At the ωB97M-V/SMD//B3LYP-D4 level, the second intermediate minimum on the reaction path for Si–N bond rupture by H2O with H3PO4 assistance in the water-solvated SiN_x model cluster Si(NHSiH3)(NH2)2-NH2 (3 further explicit waters, etchant at 1 mol/L, associative path; at this point: adduct) shows a Si-N Wiberg bond order (bond to the leaving group) of 0.46, a q_IAO(central Si) of 1.74 e, a q_IAO(leaving N) of -0.77 e and a bond order (Wiberg) of the new Si–O linkage of 0.70. According to ωB97M-V/SMD//B3LYP-D4, the fourth intermediate in the aqueous cleavage of the Si-N bond of Si(OSiH3)(NH2)2-NHSiH3 (a cluster model of silicon oxynitride) by water (helped by H3PO4) (3 further explicit waters, etchant at 1 mol/L, associative path; at this point: adduct) has a Si-N Wiberg bond order (bond to the leaving group) of 0.63, a q_IAO(central Si) of 1.73 e and a q_IAO(leaving N) of -1.15 e. According to ωB97M-V/SMD//B3LYP-D4, the fourth transition state in the aqueous cleavage of the Si-N bond of Si(NH2)3-NHSi(NH2)3 (a cluster model of silicon nitride) by acid hydrolysis with H3O⁺ (3 further explicit waters, etchant at 1 mol/L, associative path; at this point: 2 H transfers) has a Si-N Wiberg bond order (bond to the leaving group) of 0.57, a q_IAO(central Si) of 1.75 e and a q_IAO(leaving N) of -1.00 e. According to ωB97M-V/SMD//B3LYP-D4, the first transition state in the aqueous cleavage of the Si-N bond of Si(OH)-NH at a corner of the cage Si4(NH)6, whose other corners bear H (a cluster model of silicon nitride) by acid hydrolysis with H3O⁺ (3 further explicit waters, etchant at 1 mol/L, associative path; at this point: Si-O forms) has a Si-N Wiberg bond order (bond to the leaving group) of 0.51, a q_IAO(central Si) of 1.77 e, a q_IAO(leaving N) of -0.95 e and a WBI(Si–O, forming) of 0.16. At the ωB97M-V/SMD//B3LYP-D4 level, TS2 for Si–N bond cleavage in Si(NH2)2(OH)–NH2 (silicon nitride cluster model) by HF2⁻ in water (3 further explicit waters, etchant at 1 mol/L, associative path; at this point: Si-N breaks) shows a Si-N Wiberg bond order (bond to the leaving group) of 0.08, a q_IAO(central Si) of 1.88 e and a q_IAO(leaving N) of -0.86 e. At the ωB97M-V/SMD//B3LYP-D4 level, the fourth transition state in the aqueous cleavage of the Si-N bond of Si(NH2)F2-NHSiH3 (a cluster model of silicon nitride) by water (3 further explicit waters, in pure water, associative path; at this point: Si-O forms) shows a Si-N Wiberg bond order (bond to the leaving group) of 0.70, a q_IAO(central Si) of 1.89 e, a q_IAO(leaving N) of -1.21 e and a WBI(Si–O, forming) of 0.17. At the ωB97M-V/SMD//B3LYP-D4 level, the second transition state for H3PO4-assisted hydrolysis of the Si–N bond in the silicon nitride cluster model Si(OH)3-N(SiH3)2 in aqueous solution (3 further explicit waters, etchant at 1 mol/L, associative path; at this point: H transfer) shows a Si-N Wiberg bond order (bond to the leaving group) of 0.39, a q_IAO(central Si) of 1.85 e and a q_IAO(leaving N) of -1.09 e. At the ωB97M-V/SMD//B3LYP-D4 level, the fourth transition state in the aqueous cleavage of the Si-N bond of Si(NH2)3-N(CH3)SiH3 (a cluster model of SiCN) by HF with H3O⁺ (3 further explicit waters, etchant at 1 mol/L, its parts already together, associative path; at this point: H transfer) shows a Si-N Wiberg bond order (bond to the leaving group) of 0.54, a q_IAO(central Si) of 1.76 e and a q_IAO(leaving N) of -0.86 e.